Calculations on silicon-site magnesium neighboring the oxygen vacancy (Mg_Si–V_O) in α-quartz silica (P3221, No. 154) (most favourable atomic arrangement for each defect charge) with HSE06 (remark: not checked against measurements) yield a formation energy change ΔE_form of the defect in charge state 0 for a -1.5% hydrostatic change in cell volume of 21 meV, a formation energy at -2% (001) biaxial strain relative to the unstrained crystal, q = 0 of 40 meV and a formation energy at -1% strain under [100] uniaxial stress relative to the unstrained crystal, charge state 0, energetically most favourable orientation of 3 meV.